When the point defect Pd_Si in 4H-SiC (4H polytype, charge 0, spin 1, on the hexagonal site of Si, about Cs symmetry, nucleus: Pd with 4 C at 2.03 to 2.10 Å, part of the defect and with the most spin) is calculated with r²SCAN on HSE06 geometries (remark: the ground state is unsure), the Voronoi atomic spin population ρ is 0.586 electrons.
We ran PBEsol on HSE06 geometries on Si on Hf's site next to Ti on Hf's site in HfO2 (Pca21) (charge +1, spin 1/2, about C1 symmetry, nucleus: Hf with 7 O at 2.00 to 2.47 Å, 2.47 Å from the atom with the most spin) (remark: a lower, rearranged state exists; the electron may be partly the host's own) and found that its Voronoi atomic spin population ρ is -0.004 electrons.
We ran r²SCAN on HSE06 geometries on In_Si–Au_Si in Si-I (charge 0, spin 1, about C3v symmetry, nucleus: Si with 3 Si at 2.33 to 2.35 Å and 1 In at 2.54 Å, 4.26 Å from the atom with the most spin, mean of 3 alike) (remark: the ground state is unsure) and found that its Voronoi atomic spin population ρ is 0.043 electrons.
When the point defect Ta_Hf in ZrHfO4 (No. 7) (polar orthorhombic phase, Hf and Zr in alternate (001) planes, charge -1, spin 1, about C1 symmetry, nucleus: Zr with 7 O at 2.05 to 2.33 Å, 3.36 Å from the atom with the most spin) is calculated with DD-PBE0 on HSE06 geometries, the Voronoi atomic spin population ρ is 0.043 electrons.